Simulation summary

formula  symmetry  theory  bulk modulus K [GPa]
Ho-Co-Bi compound Ho₆CoBi₂  P6̄2m, #189  r2SCAN  62